{"formula": "amorphous InGaZnO4 (a-InGaZnO4)", "case": "In atom (neighbours O at 2.11, 2.17, 2.20, 2.32 and 2.40 Å; H at 1.82 Å; nearest metal Ga at 3.04 Å; 1.82 Å from the defect) at an O vacancy holding one H (charge -1; as H on metal; the missing O was bonded to 2 In and 1 Ga; nearest metals In at 1.9 Å, In at 2.5 Å, Ga at 3.1 Å, Ga at 3.7 Å and Ga at 3.8 Å)", "xc": "HSE06 on r2SCAN geometries", "remark": "such values missed their lab check, which had only other elements; a learned potential made the glass; it may ionize in a larger cell; metals trap two of the electrons, and in HSE06 such forms are almost never as stable as charge +1", "indium-115 quadrupolar coupling C_Q [MHz]": 370, "EFG asymmetry parameter η": 0.61}